DFT results

1. CrB-type CaSi: r²SCAN phonon-limited resistivity at 300 K along the most conductive direction (r2SCAN) 23.69 μΩ·cm, maximum-to-minimum directional resistivity ratio from the r²SCAN functional 2.89, phonon contribution to the resistivity at 77 K (Ziman formula, r2SCAN meta-GGA) 3.74 μΩ·cm, phonon-limited (1/ρ)(dρ/dT) at T = 300 K from r2SCAN 0.392 % per K, Drude momentum relaxation time at T = 300 K calculated with r²SCAN 18.1 fs, Drude plasma frequency calculated with r2SCAN 2.71 eV